Simulation summary

crystal & space group & case & method & IP [eV] \\
\hline
Mo2 Se6 W1 & - & two-dimensional (2D) nanosheet & AM05 & 5.40 \\
As1 Ga3 In2 P4 & Imm2 & (100)-oriented surface, 4.0 Å thick film & HSE06 & 5.67 \\